We ran PET-OMat-S (machine-learned potential) on a neutral Mg vacancy (V<sub>Mg</sub>) (next to 2 Al and 10 Mg) in Mg<sub>14</sub>AlSn (P312, no. 149) (48-atom supercell, referenced to the pure elements) and found that its E<sub>f</sub> is 0.75 eV. We ran HSE12s on the Sr<sub>2</sub>ZnO<sub>3</sub> (001) surface (C2/c, no. 15) (film thickness 5.9 Å) and found that its computed E<sub>g</sub> (direct) is 3.411 eV. We ran r²SCAN on the Ba<sub>2</sub>SrWO<sub>6</sub> (010) surface (C2/m, no. 12) (film thickness 9.0 Å) and found that its surface energy is 1.04 J/m². In experiments on bulk CuSe2Cl (P21/c), the optical gap is 1.6 eV (single crystal, 298 K, spectral reflectance). When a 2D sheet of CuSe<sub>2</sub>Cl (P2<sub>1</sub>/c, no. 14) (N = 3 layers) is calculated with PBEsol+D3, the computed band-gap energy is 0.67 eV. When Ni incorporated on the Si sublattice (Ni<sub>Si</sub>) in tetragonal silicon(IV) sulfide (substitution level 1/8) is calculated with SCAN (remark: doubtful: it includes the strain energy of another functional's geometry), the energy of substitution is 3.08 eV. When a neutral Nb vacancy (V<sub>Nb</sub>) (next to 6 N) in Nb<sub>2</sub>CN (P-6m2, no. 187) (32-atom supercell, referenced to the pure elements) is calculated with SOGGA (remark: doubtful: it includes the strain energy of another functional's geometry), the E<sub>f</sub> is 3.81 eV. When a neutral Sc vacancy (V<sub>Sc</sub>) in ScFeZn<sub>4</sub> (F-43m, no. 216) (24-atom supercell, referenced to the pure elements) is calculated with GGA-PBEsol, the E<sub>f</sub> is 3.16 eV. We ran HSE on the Co<sub>3</sub>Zn (11-20) surface (P-6m2, no. 187) (film thickness 5.0 Å) (remark: doubtful: the cells may be in different spin or electronic states, so their differences needn't come from the stated change) and found that its density of electronic states g(E) within roughly 0.2 eV on either side of the Fermi level is 0.204 states/eV per atom, its spin polarization near the Fermi level is 13.43 % and its maximum local spin moment is 2.159 μB.